Calculated properties

Crystal & Space group & Functional & Lowest Γ-point phonon frequency excluding acoustic modes (imaginary reported as negative) [cm^-1] \\
\hline
Ir-Cu-Al compound IrCuAl & Imma & MACE-MPA-0 (machine-learned potential) & -92.13 \\